Calculations on Cr on the Ga site in zincblende GaP (charge -2, spin 5/2, about Td symmetry, nucleus: Cr with 4 P at 2.40 Å, part of the defect and with the most spin) with hybrid DFT (HSE06) (remark: transition-metal guests' couplings missed their lab check; the orbital term is left out, and may be large) yield a smallest-magnitude principal value of the ⁵³Cr hyperfine tensor of 15.0 MHz, a ⁵³Cr principal hyperfine coupling constant (intermediate in magnitude) of 15.0 MHz, a ⁵³Cr hyperfine tensor eigenvalue with the largest absolute value of 15.0 MHz and a core-polarization contribution to the ⁵³Cr isotropic hyperfine constant of 43.4 MHz.